Simulation summary

Calculations on As2OS2 (space group P1) with r2SCAN+rVV10 yield an average Bader volume of As of 18.1 Å3, an average Bader volume of O of 13.9 Å3 and an average Bader volume of S of 26.6 Å3.

With r²SCAN, we obtain for orthorhombic LiGaSe2 an average Bader volume of Li of 3.8 Å3, an average Bader volume of Ga of 14.5 Å3 and an average Bader volume of Se of 37.7 Å3.

With r2SCAN+U+rVV10, we obtain for MoF5 (space group No. 15) an average Bader volume of Mo of 9.1 Å3 and an average Bader volume of F of 14.5 Å3.

Calculations on ZrNiPt (space group No. 63) with r²SCAN yield an average Bader volume of Zr of 13.1 Å3, an average Bader volume of Ni of 13.9 Å3 and an average Bader volume of Pt of 20.1 Å3.

Calculations on Mn2As3 (space group No. 167) with r²SCAN yield an average Bader volume of Mn of 10.9 Å3 and an average Bader volume of As of 22.1 Å3.

With r2SCAN+rVV10, we obtain for Hf3Te2 (space group No. 139) an average Bader volume of Hf of 18.9 Å3 and an average Bader volume of Te of 33.5 Å3.

Calculations on YCr6S8 (space group R-3) with r²SCAN yield an average Bader volume of Y of 15.9 Å3, an average Bader volume of Cr of 10.6 Å3 and an average Bader volume of S of 23.6 Å3.

Calculations on Mn2Pd7Au3 (space group No. 69) with r²SCAN yield an average Bader volume of Mn of 10.9 Å3, an average Bader volume of Pd of 15.8 Å3 and an average Bader volume of Au of 18.1 Å3.

With r²SCAN, we obtain for V3PdAg (space group No. 107) an average Bader volume of V of 12.4 Å3, an average Bader volume of Pd of 17.9 Å3 and an average Bader volume of Ag of 18.0 Å3.

With r²SCAN, we obtain for La2Ir4GaSn3 (space group No. 115) an average Bader volume of La of 21.7 Å3, an average Bader volume of Ir of 24.7 Å3, an average Bader volume of Ga of 14.9 Å3 and an average Bader volume of Sn of 18.5 Å3.

With r²SCAN, we obtain for CaCuIn3 (space group No. 62) an average Bader volume of Ca of 15.6 Å3, an average Bader volume of Cu of 17.6 Å3 and an average Bader volume of In of 27.2 Å3.

Calculations on Bi2MgHfO6 (space group No. 14) with r²SCAN yield an average Bader volume of Bi of 17.1 Å3, an average Bader volume of Mg of 4.8 Å3, an average Bader volume of Hf of 9.8 Å3 and an average Bader volume of O of 13.4 Å3.

With r²SCAN, we obtain for Zr4Au2In5 (space group No. 10) an average Bader volume of Zr of 16.8 Å3, an average Bader volume of Au of 23.1 Å3 and an average Bader volume of In of 24.2 Å3.

With r²SCAN, we obtain for TiRhPt6 (space group No. 123) an average Bader volume of Ti of 8.7 Å3, an average Bader volume of Rh of 13.6 Å3 and an average Bader volume of Pt of 16.3 Å3.

With r²SCAN, we obtain for ZnPdP2O7 (space group Imma) an average Bader volume of Zn of 9.4 Å3, an average Bader volume of Pd of 15.2 Å3, an average Bader volume of P of 2.7 Å3 and an average Bader volume of O of 13.0 Å3.

With r2SCAN+rVV10, we obtain for Tl3La2AcS6 (space group No. 12) an average Bader volume of Tl of 31.8 Å3, an average Bader volume of La of 21.4 Å3, an average Bader volume of Ac of 24.8 Å3 and an average Bader volume of S of 31.8 Å3.

Calculations on UB12H12 (space group No. 159) with r²SCAN yield an average Bader volume of U of 22.3 Å3, an average Bader volume of B of 6.5 Å3 and an average Bader volume of H of 9.8 Å3.

Calculations on HfSbSe4 (space group C2/m) with r2SCAN+rVV10 yield an average Bader volume of Hf of 13.3 Å3, an average Bader volume of Sb of 19.3 Å3 and an average Bader volume of Se of 31.3 Å3.

With r²SCAN, we obtain for Nb2Rh3Zn (space group No. 123) an average Bader volume of Nb of 13.3 Å3, an average Bader volume of Rh of 17.3 Å3 and an average Bader volume of Zn of 10.8 Å3.

Calculations on ScTi2P (space group No. 63) with r²SCAN yield an average Bader volume of Sc of 12.4 Å3, an average Bader volume of Ti of 16.4 Å3 and an average Bader volume of P of 23.2 Å3.

With r²SCAN, we obtain for Y2RuZn3 (space group No. 166) an average Bader volume of Y of 15.9 Å3, an average Bader volume of Ru of 23.7 Å3 and an average Bader volume of Zn of 17.7 Å3.

With r2SCAN+rVV10, we obtain for Cs5HI4 (space group No. 79) an average Bader volume of Cs of 42.9 Å3, an average Bader volume of H of 27.3 Å3 and an average Bader volume of I of 63.0 Å3.

Calculations on CaPd12 (space group No. 191) with r²SCAN yield an average Bader volume of Ca of 12.9 Å3 and an average Bader volume of Pd of 16.7 Å3.

Calculations on C14H14AgN5O3 (space group No. 13) with r2SCAN+rVV10 yield an average Bader volume of Ag of 23.0 Å3, an average Bader volume of C of 10.0 Å3, an average Bader volume of O of 15.9 Å3, an average Bader volume of N of 11.9 Å3 and an average Bader volume of H of 6.2 Å3.